DFT results

AlAu4Ag4 in Cm, ε_biax = -2% in the (001) plane
functional: EAM (force field)
strain energy Es: 4.283 meV per atom
average in-plane stress (σxx + σyy)/2 (tensile > 0): -2.147 GPa

strontium metasilicate in Pm-3m, ε_biax = -1.5% in the (001) plane
functional: rigid-ion Morse (force field)
strain energy Es: 2.423 meV per atom
average in-plane stress (σxx + σyy)/2 (tensile > 0): -2.538 GPa

tellurium in P3_121, strained +1.8% in shear between [11-20] and [1-100]
functional: PBEsol+D3
strain energy Es: 1.100 meV per atom
tangential stress: 0.596 GPa

GaIn3As4 in Amm2, ε_biax = +3% in the (001) plane
functional: PET-MAD-S 1.6 (machine-learned potential)
strain energy Es: 13.89 meV per atom
average in-plane stress (σxx + σyy)/2 (tensile > 0): 2.561 GPa

cesium uranate in I4/mmm, (001)-plane biaxial strain: +2.25%, cell clamped out of plane
functional: DFT (r2SCAN)
strain energy Es: 10.13 meV per atom
average in-plane stress (σxx + σyy)/2 (tensile > 0): 3.250 GPa

C2H12F6N6Ti in C2/m, ε_biax = +1.2% in the (001) plane
functional: rVV10
strain energy Es: 0.645 meV per atom
average in-plane stress (σxx + σyy)/2 (tensile > 0): 0.897 GPa

CdZnSn2Te4 in P3m1, ε_biax = +1% in the (0001) plane
functional: r²SCAN+rVV10
strain energy Es: 1.251 meV per atom
average in-plane stress (σxx + σyy)/2 (tensile > 0): 0.629 GPa

Pb2GaIn9 in P4/mmm, ε_biax = +1.5% in the (010) plane
functional: DFT-PBEsol
remark: doubtful
strain energy Es: 2.979 meV per atom

TlSe-type GaInSe2 in I4/mcm, (001)-plane biaxial strain: +3.6%, cell clamped out of plane
functional: optPBE-vdW
strain energy Es: 10.85 meV per atom
average in-plane stress (σxx + σyy)/2 (tensile > 0): 1.707 GPa

SnZrHf4N8 in Amm2, uniaxial strain ε = +1.2% along [010]
functional: DFT-PBEsol
strain energy Es: 2.697 meV per atom
uniaxial stress (+ tensile, − compressive): 6.200 GPa

Sb8Se9 in R-3m, +2% biaxial strain in the (0001) plane
functional: r²SCAN+D3(BJ)
strain energy Es: 5.690 meV per atom
average in-plane stress (σxx + σyy)/2 (tensile > 0): 1.640 GPa

TiAl3-type Pt3V, ε_biax = +1.5% in the (100) plane
functional: MEAM (force field)
strain energy Es: 6.571 meV per atom
average in-plane stress (σxx + σyy)/2 (tensile > 0): 4.900 GPa